Formula, Space group, Case, Functional, Result
HfWO₅, Pmm2, +2% (001) biaxial strain, MACE-MPA-0 (machine-learned potential), "energy relative to the unstrained structure 14.76 meV per atom; average in-plane normal stress (+ tensile, − compressive) 7.777 GPa"
mu-phase Ta₇Fe₆, -, +0.8% (0001) biaxial strain, EAM (force field), mean atomic volume 14.6 Å³ per atom